K3MnGa2O6(OH)4 (space group P1); HSE06; calculated smallest direct band-gap energy Eg,dir 1.97 eV; calculated Eg (with SOC) 1.97 eV
NiPdF4 (space group P-1); r²SCAN+U; calculated smallest direct band-gap energy Eg,dir 0.70 eV
α-FePO4; HSE06; calculated smallest direct band-gap energy Eg,dir 4.25 eV; crystallographic density Dx 2.86 g/cm³; vs lab value: density = 3.05 g/cm³ (α, 298 K, average of five determinations, crystal structure)
Na2CdOF2 (space group I4/mmm); HSE06; calculated smallest direct band-gap energy Eg,dir 4.18 eV; calculated Eg (with SOC) 2.02 eV
LaMgNiN3 (space group P-1); r2SCAN; calculated smallest direct band-gap energy Eg,dir 0.21 eV
βII-Li2MnSiO4; HSE06; calculated smallest direct band-gap energy Eg,dir 4.93 eV; crystallographic density Dx 3.18 g/cm³; E_hull (compound itself excluded from the hull) -28 meV per atom
FeF3 (space group P6/mmm); r2SCAN; calculated smallest direct band-gap energy Eg,dir 2.56 eV
TiVO4(NO3) (space group P63mc); r²SCAN+rVV10; calculated smallest direct band-gap energy Eg,dir 1.83 eV
CdBeSe2 (space group Pna21); HSE06; calculated smallest direct band-gap energy Eg,dir 2.87 eV
Li4TeO5 (space group I4/m); HSE06; calculated smallest direct band-gap energy Eg,dir 4.91 eV
Rh2GeS5 (space group P-1); r²SCAN+rVV10; calculated smallest direct band-gap energy Eg,dir 0.51 eV
RuSiO5 (space group C2/m); r²SCAN+U; calculated smallest direct band-gap energy Eg,dir 1.83 eV